Computed values

r2SCAN+SOC gives Nb₄Ru₄CN₃ (I4mm, tetragonal) a ΔEf of -0.61 eV atom⁻¹.
rev-vdW-DF2 predicts that Ir₃Si (iridium silicide) (I4/mcm, tetragonal) has an electronic DOS in a window of about ±0.4 eV centered on the Fermi energy of 0.601 states/eV per atom.
MACE-MPA-0 (machine-learned potential) gives Pb₆SeS₅ (P-62m, hexagonal) a ΔEf of -0.50 eV atom⁻¹.
r2SCAN+rVV10 predicts that a neutral O interstitial defect in KCrS₂ (potassium chromium sulfide) (R3m, rhombohedral) (supercell of 28 atoms) has a total spin magnetic moment of the cell of 21 μ_B and a maximum local spin moment of 2.951 μ_B.